Computed values

crystal & space group & system & method & remark & result & measured \\
\hline
monoclinic TaSnSe$_4$ & P2/m, No. 10 & 2D sheet, N = 2 layers & r2SCAN & - & near-Fermi-level density of states (DOS, window half-width ≈ 0.2 eV) 0.384 states/eV per atom & - \\
FePt2Ni & Pmmm & - & PBEsol & - & near-Fermi-level density of states (DOS, window half-width ≈ 0.2 eV) 1.085 states/eV per atom; mean magnitude of the group velocity on the Fermi surface 3.116 10⁵ m/s; spin polarization near the Fermi level -28.08 %; Hill shear modulus 104.6 GPa; isotropic Young's modulus in the Voigt–Reuss–Hill (VRH) scheme 274.0 GPa; maximum spin magnetic moment on a single atom 2.934 μ_B & - \\
hexagonal ordered CuTe$_{0.5}$Se$_{0.5}$(11$\bar{2}$0) surface & P$\bar{6}$m2, No. 187 & thickness t = 10.1 Å & LDA & - & near-Fermi-level density of states (DOS, window half-width ≈ 0.2 eV) 0.611 states/eV per atom & - \\
tetragonal LaAuSb$_2$ & P4/nmm, No. 129 & - & LDA & - & near-Fermi-level density of states (DOS, window half-width ≈ 0.2 eV) 0.290 states/eV per atom & - \\
α′-CoFe & - & - & PBE & - & near-Fermi-level density of states (DOS, window half-width ≈ 0.2 eV) 0.682 states/eV per atom; mean magnitude of the group velocity on the Fermi surface 4.006 10⁵ m/s; spin polarization near the Fermi level -53.94 %; maximum spin magnetic moment on a single atom 2.802 μ_B & ordered moment 2.8 μB (for Fe, ordered alloy, approximate, neutron diffraction and magnetization) \\
tetragonal ThNi$_2$P$_2$(100) surface & P4/nmm, No. 129 & thickness t = 8.1 Å & PBEsol & - & near-Fermi-level density of states (DOS, window half-width ≈ 0.2 eV) 0.485 states/eV per atom & - \\
LuBi & - & (001)-oriented film, with a thickness of about 12 Å & PBE & - & near-Fermi-level density of states (DOS, window half-width ≈ 0.2 eV) 0.133 states/eV per atom & - \\
orthorhombic Mn$_2$FeSn(100) surface & Ama2, No. 40 & thickness t = 6.3 Å & RPBE & - & near-Fermi-level density of states (DOS, window half-width ≈ 0.2 eV) 0.928 states/eV per atom; spin polarization near the Fermi level -30.29 %; maximum spin magnetic moment on a single atom 3.559 μ_B & - \\
orthorhombic NbMo$_2$ & Fmmm, No. 69 & - & r2SCAN & - & near-Fermi-level density of states (DOS, window half-width ≈ 0.2 eV) 0.485 states/eV per atom; mean magnitude of the group velocity on the Fermi surface 8.444 10⁵ m/s & - \\
D03 Fe$_3$Ni(110) surface & - & thickness t = 7.9 Å & LDA & - & near-Fermi-level density of states (DOS, window half-width ≈ 0.2 eV) 1.127 states/eV per atom; spin polarization near the Fermi level -55.75 %; maximum spin magnetic moment on a single atom 2.824 μ_B & - \\
SnCu & - & (10$\bar{1}$0)-oriented film, thickness ≈ 11 Å, Al substituted for the outermost Sn & LDA & doubtful & near-Fermi-level density of states (DOS, window half-width ≈ 0.2 eV) 0.396 states/eV per atom & - \\
hexagonal Ti(0001) surface & P6/mmm, No. 191 & thickness t = 7.5 Å & PBE & - & near-Fermi-level density of states (DOS, window half-width ≈ 0.2 eV) 1.624 states/eV per atom & - \\
epsilon-FeSi-type NiSi & - & - & PBEsol & - & near-Fermi-level density of states (DOS, window half-width ≈ 0.2 eV) 0.333 states/eV per atom & - \\
cubic GdTl$_3$(111) surface & Pm$\bar{3}$m, No. 221 & thickness t = 5.5 Å & PBEsol & doubtful & near-Fermi-level density of states (DOS, window half-width ≈ 0.2 eV) 0.784 states/eV per atom; spin polarization near the Fermi level 46.19 % & - \\
orthorhombic TiMo & Cmmm, No. 65 & - & WC & - & near-Fermi-level density of states (DOS, window half-width ≈ 0.2 eV) 1.186 states/eV per atom; mean magnitude of the group velocity on the Fermi surface 4.438 10⁵ m/s & - \\
TiPdSi2 & Pmn21 & - & WC & - & near-Fermi-level density of states (DOS, window half-width ≈ 0.2 eV) 0.436 states/eV per atom & - \\
HfNbS4 & P2/m & sheet, 1 layer & RPBE & - & near-Fermi-level density of states (DOS, window half-width ≈ 0.2 eV) 0.410 states/eV per atom & - \\
beta-MgPd$_3$ & Pm$\bar{3}$m, No. 221 & - & WC & - & near-Fermi-level density of states (DOS, window half-width ≈ 0.2 eV) 0.988 states/eV per atom; mean magnitude of the group velocity on the Fermi surface 3.586 10⁵ m/s & - \\
trigonal AuCuSn$_2$(11$\bar{2}$0) surface & P$\bar{3}$m1, No. 164 & thickness t = 6.5 Å & PBE & - & near-Fermi-level density of states (DOS, window half-width ≈ 0.2 eV) 0.584 states/eV per atom & - \\
rhombohedral Hg$_2$PI & R3m, No. 160 & 2D sheet, N = 3 layers & PBE+D3(BJ) & - & near-Fermi-level density of states (DOS, window half-width ≈ 0.2 eV) 0.071 states/eV per atom & - \\
trigonal Al$_2$Ni(11$\bar{2}$0) surface & P$\bar{3}$m1, No. 164 & thickness t = 5.6 Å & PBEsol & doubtful: the k-mesh, or the interpolation on it, may be too coarse & near-Fermi-level density of states (DOS, window half-width ≈ 0.2 eV) 0.650 states/eV per atom & - \\
4H-Au & P6$_3$/mmc, No. 194 & - & SCAN & - & near-Fermi-level density of states (DOS, window half-width ≈ 0.2 eV) 0.278 states/eV per atom; mean magnitude of the group velocity on the Fermi surface 13.76 10⁵ m/s & - \\
trigonal ZrTe$_2$ & P$\bar{3}$m1, No. 164 & 2D sheet, N = 2 layers & PBE & - & near-Fermi-level density of states (DOS, window half-width ≈ 0.2 eV) 0.311 states/eV per atom & - \\
orthorhombic W$_2$MoSi$_6$(001) surface & Fmmm, No. 69 & thickness t = 6.8 Å & revPBE & - & near-Fermi-level density of states (DOS, window half-width ≈ 0.2 eV) 0.688 states/eV per atom & - \\
Ag$_3$In & - & (10$\bar{1}$0)-oriented film, with a thickness of about 8 Å & WC & doubtful & near-Fermi-level density of states (DOS, window half-width ≈ 0.2 eV) 0.333 states/eV per atom & - \\
monoclinic WGeSn(100) surface & C2/m, No. 12 & thickness t = 13.0 Å & PBEsol & - & near-Fermi-level density of states (DOS, window half-width ≈ 0.2 eV) 0.647 states/eV per atom & - \\
Ta & Im-3m & (110) surface, 11.6 Å film & PBE & - & near-Fermi-level density of states (DOS, window half-width ≈ 0.2 eV) 1.324 states/eV per atom & - \\
tetragonal AgNiIn(100) surface & I4mm, No. 107 & thickness t = 6.3 Å & r2SCAN & - & near-Fermi-level density of states (DOS, window half-width ≈ 0.2 eV) 0.588 states/eV per atom & - \\
monoclinic NbWS$_4$ & Cm, No. 8 & 2D sheet, 1 ML & LDA & - & near-Fermi-level density of states (DOS, window half-width ≈ 0.2 eV) 0.467 states/eV per atom & - \\
TiAu4 & I4/m & (110) surface, 13.7 Å film & r2SCAN+rVV10 & - & near-Fermi-level density of states (DOS, window half-width ≈ 0.2 eV) 0.499 states/eV per atom & - \\
ZrTaC2 & R-3m & - & PBEsol & - & near-Fermi-level density of states (DOS, window half-width ≈ 0.2 eV) 0.282 states/eV per atom; mean magnitude of the group velocity on the Fermi surface 7.272 10⁵ m/s & - \\
tetragonal AlCu(110) surface & P4/mmm, No. 123 & thickness t = 4.0 Å & RPBE+D3 & - & near-Fermi-level density of states (DOS, window half-width ≈ 0.2 eV) 0.350 states/eV per atom & - \\